formula	symmetry	theory	vibrational contribution to the free energy at 50 K [meV/atom]	vibrational contribution to the free energy at 100 K [meV/atom]	vibrational contribution to the free energy at 200 K [meV/atom]	vibrational contribution to the free energy at 298 K [meV/atom]	vibrational contribution to the free energy at 600 K [meV/atom]	vibrational contribution to the free energy at 1000 K [meV/atom]
orthorhombic caesium arsenate	No. 62	r2SCAN	46	40	16	-16	-155	-395
monoclinic calcium titanium niobium oxide Ca$_2$TiNbO$_6$	No. 11	r²SCAN+U	63	62	54	38	-48	-217
rhombohedral sodium barium tantalum sulfide NaBa$_3$TaS$_6$	No. 167	r²SCAN+rVV10	30	26	6	-25	-163	-405
tetragonal titanium germanide Ti$_3$Ge	No. 82	r2SCAN	37	35	21	-4	-121	-336
orthorhombic calcium vanadium oxide CaV$_2$O$_4$	No. 20	r²SCAN+U	68	68	61	48	-28	-185
monoclinic lithium manganese tin sulfide Li$_2$MnSnS$_4$	No. 7	r2SCAN	43	40	25	1	-115	-326
CaGe(PO4)2	C2/c	r2SCAN	94	93	87	75	6	-135
trigonal ordered Mg$_{0.5}$Zn$_{0.5}$Te	No. 156	r²SCAN+rVV10	25	19	-6	-41	-195	-458